Relaxed structures from a DFT study of these cases:
- interstitial C in MoN (Pnma)
- a neutral Mo vacancy in MoN (Pnma)
- C trapped at a vacancy of Mo in MoN (Pnma)
- a neutral N vacancy in MoN (Pnma)
- C trapped at a vacancy of N in MoN (Pnma)
- C migration by the interstitial mechanism in MoN (Pnma); at rest C takes a site of N and pushes that atom out

They can include metastable forms, forms that only their symmetry keeps from distorting, and reference structures, such as a clean host or a free molecule. Many lattices were held, and may come from another functional. Learned potentials proposed many of the starting structures, and made any amorphous part.

A supercell (1 C, 48 Mo and 48 N atoms), relaxed in r2SCAN:
97
Lattice="-5.6243 -8.5706 0 -5.6243 8.5706 0 -5.6243 0 -10.0441" pbc="T T T"
N -12.561 -3.552 -9.69
N -6.945 -0.728 -9.675
N -12.575 -0.715 -9.589
N -12.563 2.146 -9.649
N -6.962 2.156 -9.609
N -12.561 4.983 -9.63
Mo -8.434 -5.047 -8.881
Mo -14.056 -2.175 -8.894
Mo -8.438 -2.127 -8.939
Mo -14.064 0.749 -8.925
Mo -8.424 0.669 -8.931
Mo -8.436 3.628 -8.942
Mo -11.26 -4.925 -8.718
Mo -11.224 -2.194 -8.672
Mo -11.241 0.771 -8.675
Mo -11.22 3.514 -8.668
Mo -11.261 6.464 -8.711
Mo -5.619 0.658 -8.645
N -9.767 -0.696 -7.963
N -9.77 5.017 -7.954
N -9.802 -6.407 -7.945
N -9.728 -3.594 -7.95
N -9.718 2.115 -7.947
N -9.748 7.828 -7.931
N -12.648 -2.192 -7.169
N -7.133 0.693 -7.178
N -12.643 3.589 -7.171
N -7.188 3.614 -7.151
N -7.175 -2.165 -7.149
N -12.751 0.723 -7.135
Mo -5.71 -0.897 -6.452
Mo -5.722 2.32 -6.482
Mo -11.246 -3.632 -6.409
Mo -11.241 -0.658 -6.439
Mo -11.241 2.069 -6.411
Mo -11.245 5.045 -6.431
Mo -8.356 -6.278 -6.167
Mo -8.44 -3.637 -6.192
Mo -13.985 -0.864 -6.177
Mo -8.462 -0.661 -6.118
Mo -8.456 2.073 -6.148
Mo -8.442 5.048 -6.147
N -9.921 -2.168 -5.469
C -3.799 0.714 -5.47
N -9.922 3.565 -5.467
N -9.945 -5.027 -5.399
N -9.933 0.716 -5.392
N -5.114 0.727 -5.428
N -9.945 6.455 -5.392
N -6.925 -3.578 -4.661
N -6.942 -6.437 -4.585
N -12.508 -0.732 -4.63
N -6.976 2.195 -4.599
N -6.961 5.005 -4.606
N -7.027 -0.747 -4.538
Mo -8.431 -4.941 -3.88
Mo -8.441 -2.222 -3.934
Mo -8.444 0.786 -3.88
Mo -8.449 3.522 -3.923
Mo -8.423 6.486 -3.874
Mo -2.712 0.6 -3.794
Mo -5.617 -4.953 -3.641
Mo -5.621 -2.188 -3.623
Mo -11.231 -2.146 -3.641
Mo -11.222 0.696 -3.602
Mo -5.619 3.568 -3.627
Mo -5.702 0.74 -3.503
N -9.768 -3.575 -2.905
N -4.103 -3.566 -2.927
N -9.724 -0.732 -2.935
N -4.19 -0.696 -2.925
N -4.123 2.118 -2.937
N -9.783 2.168 -2.903
N -7.134 -4.978 -2.104
N -7.117 -2.161 -2.107
N -7.115 3.563 -2.106
N -7.132 6.447 -2.105
N -7.014 -7.852 -2.005
N -7.165 0.736 -2.033
Mo -5.624 -6.359 -1.38
Mo -5.627 -3.595 -1.384
Mo -11.229 -0.768 -1.383
Mo -5.644 -0.705 -1.363
Mo -5.63 2.142 -1.359
Mo -5.64 5.034 -1.392
Mo -2.812 -0.638 -1.16
Mo -8.45 -3.525 -1.135
Mo -8.437 -0.769 -1.097
Mo -2.813 2.091 -1.135
Mo -8.448 2.21 -1.107
Mo -8.439 4.965 -1.123
N -4.288 -2.127 -0.452
N -4.287 3.566 -0.451
N -4.307 -4.976 -0.373
N -9.938 -2.147 -0.377
N -9.915 0.715 -0.435
N -4.326 0.722 -0.402

A supercell (1 C, 48 Mo and 48 N atoms), relaxed in r2SCAN:
97
Lattice="-5.6243 -8.5706 0 -5.6243 8.5706 0 -5.6243 0 -10.0441" pbc="T T T"
N -12.571 -0.763 -9.676
N -12.576 5.001 -9.678
N -12.587 -3.576 -9.601
N -6.946 -0.688 -9.614
N -6.925 2.119 -9.642
N -12.581 2.16 -9.612
Mo -14.053 0.647 -8.953
Mo -8.434 -4.934 -8.934
Mo -8.424 -2.153 -8.913
Mo -14.061 -2.128 -8.886
Mo -8.423 3.489 -8.868
Mo -8.431 0.774 -8.846
Mo -11.233 -5.005 -8.681
Mo -11.237 -2.114 -8.66
Mo -11.278 0.651 -8.654
Mo -5.612 0.722 -8.701
Mo -11.256 3.636 -8.669
Mo -11.246 6.392 -8.654
N -9.892 2.138 -8.059
N -9.705 -6.419 -8.016
N -9.758 -3.569 -7.933
N -9.756 -0.711 -7.94
N -9.747 5.001 -7.932
N -9.77 7.846 -7.939
N -12.741 3.6 -7.157
N -7.112 -2.15 -7.094
N -12.745 -2.14 -7.147
N -12.749 0.699 -7.093
C -7.057 0.722 -7.122
N -7.08 3.569 -7.066
Mo -8.511 2.093 -6.463
Mo -5.558 2.126 -6.514
Mo -11.245 -3.525 -6.409
Mo -11.252 -0.755 -6.398
Mo -5.633 -0.711 -6.42
Mo -11.266 2.173 -6.407
Mo -11.249 4.988 -6.393
Mo -8.428 -6.354 -6.165
Mo -8.429 -0.644 -6.17
Mo -8.426 -3.611 -6.12
Mo -14.057 -0.784 -6.118
Mo -8.442 5.057 -6.147
N -9.924 0.726 -5.45
N -4.245 0.701 -5.477
N -9.906 -4.967 -5.433
N -9.914 -2.149 -5.422
N -9.917 3.579 -5.431
N -9.938 6.42 -5.393
N -6.936 -6.408 -4.654
N -6.942 -3.579 -4.574
N -12.569 -0.73 -4.578
N -6.937 -0.677 -4.635
N -6.343 2.148 -4.626
N -7.692 2.152 -4.633
N -6.936 4.979 -4.633
Mo -8.412 -5.06 -3.89
Mo -8.432 -2.108 -3.889
Mo -2.785 0.773 -3.928
Mo -8.506 3.777 -3.753
Mo -8.43 6.389 -3.845
Mo -8.488 0.515 -3.748
Mo -11.25 0.797 -3.659
Mo -5.628 -5.075 -3.625
Mo -11.252 -2.218 -3.607
Mo -5.624 -2.065 -3.634
Mo -5.54 0.587 -3.585
Mo -5.534 3.707 -3.605
N -9.687 -3.547 -2.892
N -4.243 -3.52 -2.89
N -9.862 -0.758 -2.911
N -4.07 -0.733 -2.898
N -9.741 2.138 -2.876
N -4.125 2.137 -2.899
N -7.136 -7.847 -2.137
N -7.117 -5.024 -2.059
N -7.114 -2.12 -2.131
N -7.076 0.708 -2.085
N -7.088 3.552 -2.14
N -7.103 6.391 -2.064
Mo -5.63 -6.492 -1.368
Mo -5.649 -3.53 -1.374
Mo -11.268 -0.672 -1.383
Mo -5.609 2.181 -1.388
Mo -5.605 -0.778 -1.346
Mo -5.602 4.947 -1.341
Mo -8.437 -0.753 -1.187
Mo -8.436 4.918 -1.186
Mo -8.429 -3.472 -1.121
Mo -2.81 -0.71 -1.128
Mo -2.821 2.069 -1.109
Mo -8.436 2.188 -1.118
N -9.88 0.703 -0.454
N -4.347 -5.004 -0.425
N -4.276 -2.173 -0.386
N -9.965 -2.125 -0.388
N -4.319 0.677 -0.406
N -4.23 3.591 -0.406

A supercell (1 C, 48 Mo and 48 N atoms), relaxed in r2SCAN:
97
Lattice="-5.6243 -8.5706 0 -5.6243 8.5706 0 -5.6243 0 -10.0441" pbc="T T T"
N -12.549 5.003 -9.687
N -12.594 -3.569 -9.616
N -12.541 -0.708 -9.646
N -7.029 -0.728 -9.553
N -12.595 2.136 -9.6
N -6.962 2.169 -9.648
Mo -8.433 -4.945 -8.916
Mo -8.445 -2.221 -8.95
Mo -14.052 -2.084 -8.893
Mo -8.449 0.782 -8.9
Mo -8.448 3.519 -8.941
Mo -11.249 -5.029 -8.656
Mo -11.244 -2.119 -8.668
Mo -11.226 0.675 -8.65
Mo -11.251 3.622 -8.677
Mo -13.963 0.604 -8.617
Mo -5.711 0.751 -8.557
Mo -11.249 6.377 -8.642
N -9.76 -6.456 -7.981
N -9.736 4.999 -7.95
N -9.842 7.868 -7.952
N -9.782 -3.577 -7.946
N -9.726 -0.74 -7.95
N -9.781 2.172 -7.934
N -7.114 -2.173 -7.125
N -12.743 -2.132 -7.119
N -7.187 0.727 -7.052
N -12.752 3.575 -7.142
N -7.107 3.558 -7.135
N -12.594 0.706 -6.997
Mo -11.257 -3.54 -6.42
Mo -11.222 -0.786 -6.395
Mo -5.654 -0.699 -6.385
Mo -5.636 2.117 -6.378
Mo -11.231 2.209 -6.405
Mo -11.256 4.959 -6.403
Mo -8.432 -6.511 -6.235
Mo -8.448 -3.577 -6.158
Mo -14.07 -0.645 -6.172
Mo -8.438 4.976 -6.189
Mo -8.439 -0.788 -6.134
Mo -8.445 2.222 -6.116
N -9.924 -5.04 -5.475
N -9.908 0.704 -5.467
N -9.919 6.43 -5.467
N -9.919 -2.165 -5.396
N -4.323 0.727 -5.431
N -9.926 3.617 -5.388
N -6.956 -6.383 -4.634
N -6.967 -3.548 -4.644
N -12.623 -0.738 -4.614
N -6.927 -0.713 -4.582
N -6.952 2.16 -4.604
N -6.92 4.968 -4.644
Mo -8.445 -5.01 -3.904
Mo -8.45 0.669 -3.894
Mo -2.804 0.785 -3.917
Mo -8.439 6.332 -3.91
Mo -8.451 -2.069 -3.837
Mo -8.432 3.601 -3.832
Mo -5.645 -4.937 -3.685
Mo -11.257 -2.098 -3.679
Mo -5.62 0.773 -3.659
Mo -5.607 -2.184 -3.641
Mo -11.258 0.683 -3.647
Mo -5.598 3.529 -3.648
N -9.762 -3.549 -2.959
N -4.125 -0.698 -2.963
N -4.142 -3.595 -2.896
C -9.801 -0.69 -2.882
N -4.117 2.126 -2.893
N -9.8 2.161 -2.948
N -7.126 0.713 -2.151
N -7.111 -7.86 -2.131
N -7.188 -4.981 -2.126
N -7.023 -2.185 -2.121
N -7 3.617 -2.122
N -7.172 6.396 -2.131
Mo -5.708 -6.299 -1.443
Mo -5.633 -3.653 -1.388
Mo -11.329 -0.859 -1.404
Mo -5.614 -0.64 -1.398
Mo -5.629 2.057 -1.371
Mo -5.614 5.058 -1.413
Mo -8.39 -0.907 -1.287
Mo -8.381 2.342 -1.295
Mo -8.441 4.951 -1.165
Mo -8.442 -3.532 -1.136
Mo -2.833 -0.664 -1.105
Mo -2.836 2.074 -1.126
N -4.313 -5.034 -0.389
N -4.304 -2.161 -0.448
N -9.938 -2.108 -0.368
N -10.53 0.723 -0.381
N -9.181 0.737 -0.375
N -4.312 0.714 -0.367
N -4.301 3.56 -0.445

A supercell (1 C, 47 Mo and 48 N atoms), relaxed in r2SCAN:
96
Lattice="-5.6243 -8.5706 0 -5.6243 8.5706 0 -5.6243 0 -10.0441" pbc="T T T"
N -12.562 -0.718 -9.672
C -7.615 -0.713 -9.678
N -6.307 -0.719 -9.728
N -6.939 2.092 -9.675
N -12.563 5.038 -9.675
N -12.583 -3.596 -9.606
N -12.582 2.161 -9.606
Mo -14.038 -2.09 -8.952
Mo -14.04 0.657 -8.953
Mo -8.432 -4.936 -8.888
Mo -8.535 -2.274 -8.902
Mo -8.529 0.842 -8.898
Mo -8.432 3.501 -8.894
Mo -11.249 -5.082 -8.662
Mo -11.254 0.662 -8.664
Mo -11.168 6.278 -8.654
Mo -11.26 -2.097 -8.641
Mo -5.552 0.844 -8.625
Mo -11.258 3.638 -8.64
N -9.7 -6.419 -7.932
N -9.871 -3.629 -7.902
N -9.768 -0.715 -7.934
N -9.874 2.194 -7.902
N -9.697 4.98 -7.934
N -9.742 7.857 -7.923
N -7.098 -2.148 -7.184
N -12.75 -2.118 -7.081
N -12.771 0.7 -7.147
N -7.085 0.737 -7.124
N -12.745 3.598 -7.089
N -7.13 3.554 -7.147
Mo -11.278 -3.61 -6.402
Mo -11.26 -0.656 -6.393
Mo -5.622 -0.749 -6.431
Mo -11.281 2.102 -6.401
Mo -5.614 2.209 -6.372
Mo -11.234 5.045 -6.378
Mo -8.436 -3.5 -6.197
Mo -8.43 -0.753 -6.158
Mo -8.443 2.189 -6.186
Mo -8.44 -6.469 -6.117
Mo -14.074 -0.654 -6.129
Mo -8.437 4.952 -6.119
N -9.943 -2.143 -5.468
N -9.884 0.727 -5.469
N -9.896 -4.977 -5.421
N -4.328 0.723 -5.42
N -9.957 3.562 -5.42
N -9.889 6.432 -5.423
N -6.925 -3.555 -4.651
N -6.971 -6.445 -4.579
N -12.543 -0.697 -4.615
N -6.945 -0.728 -4.593
N -6.926 2.163 -4.648
N -6.971 4.986 -4.579
Mo -8.422 -4.95 -3.908
Mo -8.425 -2.198 -3.919
Mo -8.416 0.764 -3.936
Mo -8.434 3.517 -3.884
Mo -8.415 6.499 -3.86
Mo -2.804 0.634 -3.834
Mo -11.228 -2.179 -3.68
Mo -11.227 0.748 -3.68
Mo -5.617 -4.985 -3.64
Mo -5.606 -2.184 -3.626
Mo -5.613 0.756 -3.624
Mo -5.614 3.553 -3.645
N -9.725 -0.717 -3.005
N -9.745 -3.587 -2.921
N -4.114 -3.572 -2.923
N -4.185 -0.718 -2.947
N -4.109 2.14 -2.924
N -9.746 2.153 -2.919
N -7.065 -7.853 -2.12
N -7.104 -5.015 -2.112
N -7.121 -2.153 -2.099
N -7.107 0.721 -2.086
N -7.115 3.583 -2.124
N -7.054 6.411 -2.108
Mo -11.247 -0.711 -1.581
Mo -5.63 -6.457 -1.411
Mo -5.631 -3.536 -1.386
Mo -5.529 -0.731 -1.392
Mo -5.63 2.138 -1.386
Mo -5.627 5.001 -1.407
Mo -8.432 -3.649 -1.104
Mo -8.409 -0.711 -1.144
Mo -2.824 2.149 -1.145
Mo -8.434 2.212 -1.102
Mo -8.445 4.989 -1.147
N -9.868 -2.18 -0.475
N -9.877 0.748 -0.469
N -4.308 -4.989 -0.399
N -4.367 -2.178 -0.383
N -4.365 0.748 -0.396
N -4.31 3.557 -0.387

A supercell (1 C, 47 Mo and 48 N atoms), relaxed in r2SCAN:
96
Lattice="-5.6243 -8.5706 0 -5.6243 8.5706 0 -5.6243 0 -10.0441" pbc="T T T"
N -6.917 2.131 -9.668
N -12.541 5.011 -9.668
N -12.597 -3.581 -9.614
N -12.56 -0.714 -9.649
N -12.597 2.152 -9.614
C -6.884 -0.715 -9.499
Mo -8.426 -4.928 -8.92
Mo -8.451 -2.221 -8.944
Mo -14.062 -2.101 -8.944
Mo -14.062 0.671 -8.944
Mo -8.451 0.792 -8.944
Mo -8.426 3.499 -8.92
Mo -11.252 -2.123 -8.656
Mo -11.251 0.694 -8.657
Mo -11.237 -5.027 -8.644
Mo -5.612 0.737 -8.618
Mo -11.238 3.598 -8.644
Mo -11.236 6.404 -8.619
N -9.742 -0.715 -7.968
N -9.711 -6.407 -7.949
N -9.775 -3.573 -7.93
N -9.775 2.144 -7.93
N -9.711 4.977 -7.949
N -9.765 7.856 -7.929
N -7.099 -2.176 -7.095
N -12.758 -2.135 -7.115
N -12.758 0.706 -7.117
N -7.1 0.747 -7.093
N -12.755 3.581 -7.117
N -7.13 3.56 -7.119
Mo -11.261 -3.577 -6.42
Mo -11.261 -0.714 -6.42
Mo -5.633 -0.715 -6.4
Mo -11.261 2.147 -6.42
Mo -5.621 2.174 -6.394
Mo -11.245 4.969 -6.394
Mo -8.435 -0.718 -6.16
Mo -8.442 -6.444 -6.14
Mo -8.442 -3.55 -6.136
Mo -14.083 -0.712 -6.117
Mo -8.442 2.128 -6.135
Mo -8.442 5.008 -6.14
N -9.921 -2.129 -5.452
N -9.917 0.7 -5.454
N -9.927 -5.004 -5.431
N -4.316 0.726 -5.428
N -9.93 3.575 -5.43
N -9.937 6.415 -5.429
N -6.927 -6.432 -4.627
N -6.959 -3.573 -4.612
N -12.564 -0.714 -4.602
N -6.911 -0.715 -4.603
N -6.959 2.146 -4.611
N -6.927 5.002 -4.627
Mo -8.43 -5.043 -3.909
Mo -8.425 -2.088 -3.899
Mo -8.425 0.659 -3.901
Mo -2.797 0.717 -3.872
Mo -8.43 3.615 -3.908
Mo -8.421 6.425 -3.873
Mo -11.232 -2.174 -3.655
Mo -11.232 0.745 -3.656
Mo -5.619 -4.987 -3.636
Mo -5.614 -2.179 -3.616
Mo -5.614 0.751 -3.616
Mo -5.618 3.559 -3.636
N -4.184 -0.714 -2.978
N -9.73 -3.583 -2.95
N -4.129 -3.575 -2.903
N -9.784 -0.714 -2.906
N -4.129 2.146 -2.903
N -9.73 2.155 -2.95
N -7.083 -7.79 -2.171
N -7.083 6.361 -2.171
N -7.12 -5.013 -2.114
N -7.126 -2.132 -2.083
N -7.126 0.703 -2.083
N -7.12 3.584 -2.114
Mo -11.375 -0.715 -1.498
Mo -5.637 -6.459 -1.421
Mo -5.649 -3.536 -1.389
Mo -5.534 -0.715 -1.386
Mo -5.649 2.107 -1.389
Mo -5.637 5.031 -1.42
Mo -8.46 -3.623 -1.109
Mo -8.445 -0.714 -1.121
Mo -8.46 2.194 -1.108
Mo -2.839 2.188 -1.146
Mo -8.463 4.954 -1.146
N -4.333 -4.994 -0.401
N -4.395 -2.217 -0.376
N -9.936 -2.148 -0.432
N -9.937 0.719 -0.432
N -4.395 0.788 -0.376
N -4.333 3.565 -0.4
N -2.284 -0.714 -0.273

A supercell (1 C, 48 Mo and 47 N atoms), relaxed in r2SCAN:
96
Lattice="-5.6243 -8.5706 0 -5.6243 8.5706 0 -5.6243 0 -10.0441" pbc="T T T"
N -12.551 -3.581 -9.63
N -12.572 -0.719 -9.65
N -6.917 -0.726 -9.635
N -12.553 2.13 -9.629
N -6.96 2.137 -9.64
N -12.586 4.994 -9.643
Mo -8.43 -5.037 -8.912
Mo -14.044 -2.176 -8.92
Mo -8.431 -2.113 -8.936
Mo -14.055 0.729 -8.936
Mo -8.42 0.672 -8.922
Mo -8.432 3.596 -8.938
Mo -11.233 -5.058 -8.701
Mo -11.246 0.658 -8.671
Mo -11.246 6.373 -8.671
Mo -11.23 -2.102 -8.645
Mo -5.605 0.757 -8.646
Mo -11.234 3.612 -8.647
N -9.759 -3.593 -7.961
N -9.764 2.119 -7.975
N -9.765 7.832 -7.971
N -9.732 -6.412 -7.912
N -9.735 -0.696 -7.917
N -9.735 5.017 -7.919
N -12.709 -2.132 -7.124
N -7.152 -2.139 -7.135
N -12.777 0.718 -7.135
N -7.083 0.724 -7.124
N -12.687 3.582 -7.097
N -7.166 3.578 -7.127
Mo -11.256 -3.621 -6.429
Mo -5.629 -0.765 -6.43
Mo -11.258 -0.647 -6.408
Mo -11.251 2.092 -6.431
Mo -5.637 2.213 -6.41
Mo -11.257 5.067 -6.41
Mo -8.432 -6.378 -6.155
Mo -8.433 -0.665 -6.157
Mo -8.432 5.048 -6.153
Mo -8.45 -3.603 -6.133
Mo -14.075 -0.743 -6.135
Mo -8.45 2.111 -6.135
N -9.924 -2.118 -5.468
N -4.299 0.744 -5.467
N -9.924 3.598 -5.466
N -9.938 -5.014 -5.402
N -9.937 0.698 -5.407
N -9.937 6.417 -5.405
N -6.899 -6.427 -4.611
N -6.967 -3.568 -4.617
N -12.593 -0.713 -4.625
N -6.903 -0.711 -4.62
N -6.97 2.147 -4.618
N -6.904 4.999 -4.613
Mo -8.422 -5.051 -3.895
Mo -8.424 -2.089 -3.924
Mo -8.425 0.666 -3.898
Mo -2.8 0.767 -3.922
Mo -8.426 3.62 -3.921
Mo -8.425 6.376 -3.899
Mo -11.238 -2.084 -3.654
Mo -5.614 0.77 -3.654
Mo -5.613 -4.938 -3.642
Mo -5.611 -2.186 -3.625
Mo -11.234 0.651 -3.627
Mo -5.609 3.519 -3.618
N -9.761 -3.559 -2.956
N -4.132 -0.701 -2.958
N -9.767 2.146 -2.961
N -4.115 -3.574 -2.9
N -9.734 -0.731 -2.895
N -4.112 2.127 -2.893
N -7.104 -7.869 -2.109
N -7.129 -5.001 -2.095
N -7.108 -2.14 -2.112
N -7.135 0.703 -2.122
N -7.104 3.564 -2.098
N -7.132 6.436 -2.122
Mo -5.616 -6.377 -1.404
Mo -5.614 -3.635 -1.368
Mo -11.254 -0.772 -1.385
Mo -5.63 -0.665 -1.419
Mo -5.633 2.08 -1.383
Mo -5.631 5.047 -1.415
Mo -8.436 -3.53 -1.127
Mo -8.445 -0.761 -1.118
Mo -2.814 -0.68 -1.134
Mo -2.819 2.098 -1.111
Mo -8.447 2.17 -1.126
Mo -8.45 4.97 -1.116
C -4.29 -5.012 -0.394
N -9.938 -2.16 -0.385
N -4.301 -2.126 -0.447
N -9.922 0.702 -0.447
N -4.313 0.694 -0.385
N -4.302 3.574 -0.449
